Relaxed structures from a DFT study of atomic H adsorbed on Si-terminated IrSi(011) (axes b < a < c) precovered with 19.1 Ir per nm²

They can include metastable forms and reference structures, such as a clean host or a free molecule. Learned potentials proposed many of the starting structures, and made any amorphous part.

A slab (HIr78Si48), relaxed in rev-vdW-DF2 with the first 48 atoms held:
127
Lattice="13.176 0 0 -5.5698 11.9409 0 0 0 25" pbc="T T F"
Si 6.923 2.416 6
Si -0.296 2.818 6
Si 2.237 5.401 6
Si 8.194 5.803 6
Si -2.449 8.386 6
Si 3.507 8.788 6
Si 6.04 11.371 6
Si -1.179 11.774 6
Ir 0.398 0.6 6.788
Ir 4.62 2.107 6.788
Ir 8.888 3.585 6.788
Ir -0.066 5.092 6.788
Ir 4.201 6.571 6.788
Ir 8.423 8.078 6.788
Ir -0.485 9.556 6.788
Ir 3.737 11.063 6.788
Ir 6.696 0.194 7.05
Ir 10.963 1.672 7.05
Ir 2.009 3.179 7.05
Ir 6.277 4.657 7.05
Ir -2.677 6.164 7.05
Ir 1.59 7.643 7.05
Ir 5.812 9.15 7.05
Ir -3.096 10.628 7.05
Si 2.703 0.961 7.837
Si 8.66 1.364 7.837
Si 11.193 3.947 7.837
Si 3.973 4.349 7.837
Si 6.506 6.932 7.837
Si -0.713 7.334 7.837
Si 1.82 9.917 7.837
Si 7.777 10.319 7.837
Si 12.434 0.724 8.916
Si 5.215 1.126 8.916
Si 7.747 3.709 8.916
Si 0.528 4.111 8.916
Si 3.061 6.694 8.916
Si 9.018 7.096 8.916
Si -1.625 9.68 8.916
Si 4.331 10.082 8.916
Ir 10.131 0.415 9.704
Ir 1.222 1.894 9.704
Ir 5.444 3.401 9.704
Ir 9.712 4.879 9.704
Ir 0.758 6.386 9.704
Ir 5.025 7.864 9.704
Ir -3.929 9.371 9.704
Ir 0.339 10.849 9.704
Ir 7.534 1.538 9.913
Ir 7.099 5.937 9.948
Ir -1.84 7.504 9.908
Ir -1.364 3.006 10.046
Ir 2.866 4.501 10.012
Ir 2.431 8.981 10.036
Ir 6.666 10.466 9.968
Ir -2.283 11.91 9.951
Si -1.228 5.341 10.733
Si 2.573 11.318 10.729
Si 3.526 2.248 10.824
Si 9.5 2.656 10.809
Si 4.859 5.622 10.817
Si 7.344 8.221 10.781
Si 0.114 8.637 10.793
Si -4.536 11.594 10.825
Si -0.795 11.049 11.742
Si 0.128 2.008 11.834
Si 8.589 5.053 11.753
Si 1.347 5.395 11.825
Si 3.897 7.985 11.812
Si 5.16 11.378 11.816
Si 6.075 2.606 11.866
Si -3.291 8.572 11.853
Ir 6.802 0.406 12.579
Ir 10.918 1.674 12.63
Ir -2.57 6.364 12.569
Ir 1.521 7.654 12.592
Ir 5.872 9.194 12.557
Ir 2.078 3.25 12.664
Ir -0.607 4.187 12.689
Ir 3.195 10.168 12.682
Ir 8.265 2.835 12.841
Ir 6.324 4.899 12.773
Ir -1.116 8.804 12.826
Ir -3.057 10.864 12.773
Ir 4.245 1.446 12.948
Ir 3.615 5.802 12.861
Ir 8.054 7.408 12.898
Ir 7.417 11.764 12.878
Si 8.896 0.627 13.717
Si -0.495 6.607 13.721
Si 4.409 3.659 13.782
Si 8.228 9.601 13.757
Si 5.851 7.029 13.866
Si 2.062 1.016 13.973
Si 10.62 3.676 13.99
Si 1.256 9.654 13.984
Ir 8.797 5.094 14.146
Ir -0.587 11.057 14.122
Ir 0.018 2.139 14.416
Ir 3.787 8.119 14.395
Ir 1.682 6.529 15.036
Ir 11.078 0.551 15.083
Ir 6.064 9.967 15.132
Ir -0.265 4.708 15.235
Ir 3.596 10.668 15.235
Ir 6.716 2.198 15.295
Ir 2.17 3.963 15.26
Ir -2.667 8.177 15.289
Ir 6.439 4.988 15.513
Ir -2.974 10.935 15.508
Ir 4.006 5.732 15.667
Ir -5.378 11.767 15.924
Ir 4.603 0.71 16.04
Ir 8.38 6.706 16.045
Ir 1.254 11.437 16.011
Ir 8.876 1.259 16.068
Ir 11.042 2.92 16.103
Ir 4.535 3.248 16.065
Ir 10.599 5.482 16.069
Ir -0.509 7.24 16.075
Ir 5.964 7.592 16.091
Ir 1.665 8.879 16.092
Ir 8.331 9.226 16.067
Ir 2.228 1.64 16.218
Ir 8.565 3.819 16.4
Ir -0.803 9.81 16.372
H 0.738 0.925 17.108

A slab (HIr78Si48), relaxed in rev-vdW-DF2 with the first 48 atoms held:
127
Lattice="13.176 0 0 -5.5698 11.9409 0 0 0 25" pbc="T T F"
Si 6.923 2.416 6
Si -0.296 2.818 6
Si 2.237 5.401 6
Si 8.194 5.803 6
Si -2.449 8.386 6
Si 3.507 8.788 6
Si 6.04 11.371 6
Si -1.179 11.774 6
Ir 0.398 0.6 6.788
Ir 4.62 2.107 6.788
Ir 8.888 3.585 6.788
Ir -0.066 5.092 6.788
Ir 4.201 6.571 6.788
Ir 8.423 8.078 6.788
Ir -0.485 9.556 6.788
Ir 3.737 11.063 6.788
Ir 6.696 0.194 7.05
Ir 10.963 1.672 7.05
Ir 2.009 3.179 7.05
Ir 6.277 4.657 7.05
Ir -2.677 6.164 7.05
Ir 1.59 7.643 7.05
Ir 5.812 9.15 7.05
Ir -3.096 10.628 7.05
Si 2.703 0.961 7.837
Si 8.66 1.364 7.837
Si 11.193 3.947 7.837
Si 3.973 4.349 7.837
Si 6.506 6.932 7.837
Si -0.713 7.334 7.837
Si 1.82 9.917 7.837
Si 7.777 10.319 7.837
Si 12.434 0.724 8.916
Si 5.215 1.126 8.916
Si 7.747 3.709 8.916
Si 0.528 4.111 8.916
Si 3.061 6.694 8.916
Si 9.018 7.096 8.916
Si -1.625 9.68 8.916
Si 4.331 10.082 8.916
Ir 10.131 0.415 9.704
Ir 1.222 1.894 9.704
Ir 5.444 3.401 9.704
Ir 9.712 4.879 9.704
Ir 0.758 6.386 9.704
Ir 5.025 7.864 9.704
Ir -3.929 9.371 9.704
Ir 0.339 10.849 9.704
Ir 7.534 1.536 9.911
Ir 7.096 5.934 9.948
Ir -1.84 7.503 9.908
Ir -1.366 3.003 10.046
Ir 2.865 4.5 9.997
Ir 2.43 8.977 10.036
Ir 6.67 10.471 9.976
Ir -2.282 11.906 9.951
Si -1.226 5.338 10.732
Si 2.573 11.313 10.725
Si 3.531 2.248 10.802
Si 9.497 2.656 10.803
Si 4.85 5.62 10.819
Si 7.343 8.218 10.777
Si 0.116 8.631 10.795
Si -4.529 11.586 10.829
Si 8.583 5.045 11.748
Si -0.801 11.027 11.742
Si 0.112 1.993 11.835
Si 1.347 5.394 11.822
Si 3.887 7.971 11.812
Si 5.144 11.363 11.817
Si 6.076 2.596 11.857
Si -3.295 8.562 11.851
Ir 5.861 9.173 12.547
Ir 6.796 0.39 12.568
Ir 10.907 1.663 12.624
Ir 2.076 3.232 12.623
Ir -2.573 6.352 12.564
Ir 1.521 7.646 12.602
Ir -0.607 4.178 12.685
Ir 3.187 10.158 12.679
Ir 8.259 2.823 12.832
Ir 6.317 4.887 12.765
Ir -1.121 8.791 12.826
Ir -3.064 10.854 12.783
Ir 4.248 1.435 12.919
Ir 3.612 5.793 12.874
Ir 8.047 7.396 12.894
Ir 7.397 11.737 12.885
Si 8.879 0.618 13.716
Si -0.497 6.589 13.718
Si 4.409 3.638 13.767
Si 8.225 9.583 13.754
Si 2.057 1.041 13.906
Si 5.841 7.016 13.862
Si 10.626 3.667 13.994
Si 1.247 9.651 13.986
Ir 8.792 5.078 14.135
Ir -0.597 11.051 14.12
Ir -0.008 2.122 14.423
Ir 3.782 8.118 14.405
Ir 1.677 6.518 15.045
Ir 11.064 0.534 15.078
Ir 6.048 9.953 15.112
Ir 2.189 3.949 15.215
Ir -0.254 4.694 15.241
Ir 3.573 10.662 15.236
Ir 6.711 2.18 15.281
Ir -2.685 8.16 15.278
Ir 6.433 4.979 15.503
Ir -2.995 10.946 15.51
Ir 4.001 5.737 15.695
Ir 4.575 0.718 16.019
Ir 10.593 5.472 16.044
Ir 8.371 6.703 16.026
Ir 1.228 11.436 16.02
Ir -5.399 11.784 15.956
Ir 8.868 1.253 16.067
Ir 2.183 1.612 16.143
Ir 11.039 2.906 16.109
Ir 4.549 3.256 16.056
Ir -0.521 7.232 16.065
Ir 5.959 7.586 16.087
Ir 1.643 8.876 16.095
Ir 8.32 9.227 16.066
Ir 8.562 3.812 16.389
Ir -0.828 9.799 16.366
H 0.084 0.105 17.511

A slab (HIr78Si48), relaxed in rev-vdW-DF2 with the first 48 atoms held:
127
Lattice="13.176 0 0 -5.5698 11.9409 0 0 0 25" pbc="T T F"
Si 6.923 2.416 6
Si -0.296 2.818 6
Si 2.237 5.401 6
Si 8.194 5.803 6
Si -2.449 8.386 6
Si 3.507 8.788 6
Si 6.04 11.371 6
Si -1.179 11.774 6
Ir 0.398 0.6 6.788
Ir 4.62 2.107 6.788
Ir 8.888 3.585 6.788
Ir -0.066 5.092 6.788
Ir 4.201 6.571 6.788
Ir 8.423 8.078 6.788
Ir -0.485 9.556 6.788
Ir 3.737 11.063 6.788
Ir 6.696 0.194 7.05
Ir 10.963 1.672 7.05
Ir 2.009 3.179 7.05
Ir 6.277 4.657 7.05
Ir -2.677 6.164 7.05
Ir 1.59 7.643 7.05
Ir 5.812 9.15 7.05
Ir -3.096 10.628 7.05
Si 2.703 0.961 7.837
Si 8.66 1.364 7.837
Si 11.193 3.947 7.837
Si 3.973 4.349 7.837
Si 6.506 6.932 7.837
Si -0.713 7.334 7.837
Si 1.82 9.917 7.837
Si 7.777 10.319 7.837
Si 12.434 0.724 8.916
Si 5.215 1.126 8.916
Si 7.747 3.709 8.916
Si 0.528 4.111 8.916
Si 3.061 6.694 8.916
Si 9.018 7.096 8.916
Si -1.625 9.68 8.916
Si 4.331 10.082 8.916
Ir 10.131 0.415 9.704
Ir 1.222 1.894 9.704
Ir 5.444 3.401 9.704
Ir 9.712 4.879 9.704
Ir 0.758 6.386 9.704
Ir 5.025 7.864 9.704
Ir -3.929 9.371 9.704
Ir 0.339 10.849 9.704
Ir 7.53 1.533 9.913
Ir -1.841 7.506 9.914
Ir -2.269 11.915 9.946
Ir -1.367 3.008 10.027
Ir 2.863 4.495 10
Ir 7.094 5.942 9.951
Ir 2.438 8.978 10.033
Ir 6.67 10.474 10.022
Si -1.23 5.342 10.723
Si 2.569 11.312 10.73
Si 3.533 2.249 10.819
Si 9.488 2.667 10.78
Si 4.853 5.618 10.823
Si 7.336 8.216 10.819
Si 0.126 8.632 10.788
Si -4.499 11.592 10.798
Si 0.118 2.013 11.807
Si 8.582 5.072 11.755
Si 1.358 5.393 11.82
Si 3.921 7.983 11.817
Si -0.778 11.039 11.758
Si 5.136 11.345 11.816
Si 6.07 2.599 11.863
Si -3.298 8.567 11.861
Ir 6.79 0.396 12.592
Ir 10.895 1.663 12.556
Ir -2.582 6.361 12.578
Ir 1.531 7.644 12.594
Ir 2.092 3.253 12.658
Ir -0.617 4.181 12.673
Ir 5.884 9.203 12.658
Ir 3.187 10.152 12.679
Ir -3.046 10.86 12.749
Ir 8.267 2.825 12.819
Ir 6.324 4.882 12.78
Ir -1.108 8.789 12.812
Ir 7.407 11.742 12.809
Ir 4.252 1.425 12.938
Ir 3.629 5.803 12.884
Ir 8.063 7.409 12.941
Si 8.892 0.605 13.691
Si -0.473 6.569 13.678
Si 4.389 3.645 13.768
Si 8.21 9.627 13.79
Si 2.045 1.032 13.872
Si 5.838 7.009 13.869
Si 10.603 3.636 13.958
Si 1.258 9.62 14.008
Ir 8.795 5.071 14.153
Ir -0.572 11.015 14.153
Ir -0.04 2.091 14.36
Ir 3.755 8.088 14.423
Ir 11.033 0.491 14.996
Ir 1.678 6.435 15.026
Ir 6.665 2.049 15.24
Ir -0.282 4.639 15.217
Ir 3.469 10.645 15.25
Ir 2.131 3.832 15.306
Ir -2.742 8.063 15.252
Ir 5.887 9.832 15.269
Ir 6.41 4.906 15.51
Ir -2.975 10.836 15.475
Ir 7.758 11.596 15.604
Ir 3.966 5.646 15.713
Ir 4.499 0.666 16.034
Ir 4.545 3.195 16.037
Ir -0.547 7.15 16.017
Ir 8.859 1.226 16.05
Ir 2.068 1.45 16.134
Ir 10.998 2.839 16.061
Ir 10.597 5.393 16.088
Ir 8.36 6.595 16.105
Ir 5.925 7.459 16.123
Ir 1.644 8.784 16.094
Ir 8.258 9.124 16.062
Ir 1.193 11.451 16.17
Ir 8.53 3.771 16.386
Ir -0.897 9.667 16.362
H 0.837 10.048 17.256

A slab (HIr78Si48), relaxed in rev-vdW-DF2 with the first 48 atoms held:
127
Lattice="13.176 0 0 -5.5698 11.9409 0 0 0 25" pbc="T T F"
Si 6.923 2.416 6
Si -0.296 2.818 6
Si 2.237 5.401 6
Si 8.194 5.803 6
Si -2.449 8.386 6
Si 3.507 8.788 6
Si 6.04 11.371 6
Si -1.179 11.774 6
Ir 0.398 0.6 6.788
Ir 4.62 2.107 6.788
Ir 8.888 3.585 6.788
Ir -0.066 5.092 6.788
Ir 4.201 6.571 6.788
Ir 8.423 8.078 6.788
Ir -0.485 9.556 6.788
Ir 3.737 11.063 6.788
Ir 6.696 0.194 7.05
Ir 10.963 1.672 7.05
Ir 2.009 3.179 7.05
Ir 6.277 4.657 7.05
Ir -2.677 6.164 7.05
Ir 1.59 7.643 7.05
Ir 5.812 9.15 7.05
Ir -3.096 10.628 7.05
Si 2.703 0.961 7.837
Si 8.66 1.364 7.837
Si 11.193 3.947 7.837
Si 3.973 4.349 7.837
Si 6.506 6.932 7.837
Si -0.713 7.334 7.837
Si 1.82 9.917 7.837
Si 7.777 10.319 7.837
Si 12.434 0.724 8.916
Si 5.215 1.126 8.916
Si 7.747 3.709 8.916
Si 0.528 4.111 8.916
Si 3.061 6.694 8.916
Si 9.018 7.096 8.916
Si -1.625 9.68 8.916
Si 4.331 10.082 8.916
Ir 10.131 0.415 9.704
Ir 1.222 1.894 9.704
Ir 5.444 3.401 9.704
Ir 9.712 4.879 9.704
Ir 0.758 6.386 9.704
Ir 5.025 7.864 9.704
Ir -3.929 9.371 9.704
Ir 0.339 10.849 9.704
Ir 7.529 1.532 9.911
Ir 7.1 5.943 9.946
Ir -1.844 7.503 9.914
Ir -2.271 11.915 9.947
Ir -1.368 3.005 10.028
Ir 2.865 4.499 10.017
Ir 2.436 8.976 10.025
Ir 6.668 10.473 10.022
Si -1.234 5.338 10.726
Si 2.571 11.308 10.723
Si 3.529 2.249 10.819
Si 9.49 2.663 10.783
Si 4.865 5.622 10.804
Si 7.334 8.216 10.822
Si 0.12 8.633 10.779
Si -4.502 11.593 10.797
Si 0.112 2.009 11.81
Si 8.58 5.059 11.752
Si 1.336 5.372 11.817
Si 3.918 7.978 11.812
Si -0.79 11.031 11.755
Si 5.133 11.343 11.818
Si 6.065 2.583 11.858
Si -3.305 8.556 11.86
Ir 6.783 0.374 12.575
Ir 10.891 1.656 12.569
Ir -2.594 6.35 12.579
Ir 1.525 7.626 12.561
Ir 2.077 3.24 12.67
Ir -0.626 4.178 12.683
Ir 5.881 9.204 12.664
Ir 3.182 10.145 12.676
Ir -3.048 10.85 12.748
Ir 8.253 2.804 12.813
Ir 6.32 4.875 12.754
Ir 3.609 5.776 12.832
Ir -1.113 8.769 12.811
Ir 7.404 11.737 12.807
Ir 4.246 1.427 12.933
Ir 8.055 7.396 12.941
Si 8.873 0.595 13.706
Si -0.488 6.553 13.686
Si 4.394 3.644 13.768
Si 8.196 9.618 13.783
Si 2.038 1.02 13.872
Si 5.842 6.99 13.877
Si 10.601 3.62 13.974
Si 1.233 9.596 13.958
Ir 8.785 5.043 14.148
Ir -0.589 11 14.148
Ir -0.049 2.084 14.373
Ir 3.757 8.064 14.385
Ir 11.021 0.477 15.007
Ir 1.651 6.447 15.001
Ir -0.322 4.634 15.244
Ir 3.469 10.614 15.243
Ir 6.657 2.088 15.251
Ir 2.088 3.838 15.298
Ir -2.742 8.033 15.251
Ir 5.886 9.818 15.285
Ir 6.391 4.869 15.487
Ir -2.979 10.81 15.463
Ir 3.947 5.626 15.629
Ir 7.759 11.58 15.59
Ir 4.528 0.646 16.031
Ir 4.488 3.168 16.037
Ir -0.555 7.152 16.039
Ir 8.822 1.188 16.061
Ir 2.092 1.445 16.128
Ir 10.978 2.822 16.076
Ir 10.558 5.379 16.115
Ir 8.329 6.58 16.08
Ir 5.902 7.436 16.131
Ir 1.592 8.801 16.065
Ir 8.274 9.11 16.053
Ir 1.185 11.376 16.13
Ir 8.511 3.74 16.389
Ir -0.856 9.669 16.446
H -1.378 10.24 17.831

A slab (HIr78Si48), relaxed in rev-vdW-DF2 with the first 48 atoms held:
127
Lattice="13.176 0 0 -5.5698 11.9409 0 0 0 25" pbc="T T F"
Si 6.923 2.416 6
Si -0.296 2.818 6
Si 2.237 5.401 6
Si 8.194 5.803 6
Si -2.449 8.386 6
Si 3.507 8.788 6
Si 6.04 11.371 6
Si -1.179 11.774 6
Ir 0.398 0.6 6.788
Ir 4.62 2.107 6.788
Ir 8.888 3.585 6.788
Ir -0.066 5.092 6.788
Ir 4.201 6.571 6.788
Ir 8.423 8.078 6.788
Ir -0.485 9.556 6.788
Ir 3.737 11.063 6.788
Ir 6.696 0.194 7.05
Ir 10.963 1.672 7.05
Ir 2.009 3.179 7.05
Ir 6.277 4.657 7.05
Ir -2.677 6.164 7.05
Ir 1.59 7.643 7.05
Ir 5.812 9.15 7.05
Ir -3.096 10.628 7.05
Si 2.703 0.961 7.837
Si 8.66 1.364 7.837
Si 11.193 3.947 7.837
Si 3.973 4.349 7.837
Si 6.506 6.932 7.837
Si -0.713 7.334 7.837
Si 1.82 9.917 7.837
Si 7.777 10.319 7.837
Si 12.434 0.724 8.916
Si 5.215 1.126 8.916
Si 7.747 3.709 8.916
Si 0.528 4.111 8.916
Si 3.061 6.694 8.916
Si 9.018 7.096 8.916
Si -1.625 9.68 8.916
Si 4.331 10.082 8.916
Ir 10.131 0.415 9.704
Ir 1.222 1.894 9.704
Ir 5.444 3.401 9.704
Ir 9.712 4.879 9.704
Ir 0.758 6.386 9.704
Ir 5.025 7.864 9.704
Ir -3.929 9.371 9.704
Ir 0.339 10.849 9.704
Ir 7.529 1.532 9.911
Ir -1.843 7.503 9.912
Ir -2.271 11.914 9.944
Ir -1.368 3.005 10.025
Ir 2.866 4.5 10.021
Ir 7.103 5.944 9.951
Ir 2.436 8.977 10.028
Ir 6.67 10.474 10.016
Si -1.236 5.339 10.727
Si 2.57 11.311 10.728
Si 3.534 2.246 10.823
Si 9.486 2.665 10.785
Si 4.872 5.618 10.804
Si 7.337 8.219 10.811
Si 0.118 8.635 10.781
Si -4.5 11.59 10.8
Si 0.117 2.005 11.808
Si 8.595 5.066 11.772
Si 1.337 5.372 11.817
Si 3.917 7.982 11.81
Si -0.784 11.044 11.753
Si 5.139 11.345 11.815
Si 6.076 2.6 11.864
Si -3.297 8.559 11.86
Ir 6.794 0.399 12.585
Ir 10.897 1.657 12.559
Ir -2.581 6.352 12.587
Ir 1.523 7.627 12.564
Ir 5.893 9.205 12.646
Ir 2.086 3.239 12.668
Ir -0.622 4.169 12.675
Ir 3.186 10.149 12.679
Ir 8.275 2.829 12.833
Ir 6.331 4.881 12.768
Ir 3.612 5.779 12.825
Ir -1.105 8.782 12.811
Ir -3.043 10.848 12.753
Ir 7.413 11.738 12.816
Ir 4.258 1.426 12.941
Ir 8.063 7.392 12.926
Si 8.889 0.597 13.7
Si -0.48 6.569 13.695
Si 4.391 3.651 13.771
Si 5.844 7.001 13.846
Si 8.215 9.61 13.78
Si 2.055 1.017 13.881
Si 10.592 3.636 13.955
Si 1.245 9.59 13.976
Ir -0.572 11.011 14.145
Ir 8.789 5.075 14.197
Ir -0.031 2.079 14.365
Ir 3.76 8.061 14.384
Ir 11.034 0.475 14.993
Ir 1.676 6.441 15.004
Ir 6.664 2.033 15.247
Ir -0.285 4.629 15.217
Ir 3.479 10.616 15.245
Ir 2.11 3.822 15.311
Ir -2.74 8.032 15.302
Ir 5.889 9.812 15.267
Ir 6.405 4.849 15.496
Ir -2.974 10.809 15.485
Ir 3.968 5.602 15.621
Ir 7.763 11.575 15.596
Ir 10.998 2.816 16.048
Ir 4.52 3.144 16.034
Ir -0.532 7.149 16.044
Ir 4.524 0.613 16.066
Ir 8.847 1.199 16.053
Ir 2.094 1.433 16.139
Ir 10.636 5.383 16.099
Ir 5.907 7.426 16.098
Ir 1.623 8.79 16.075
Ir 8.257 9.101 16.052
Ir 1.183 11.355 16.124
Ir 8.338 6.569 16.193
Ir 8.555 3.76 16.43
Ir -0.857 9.687 16.373
H 8.472 5.257 17.418
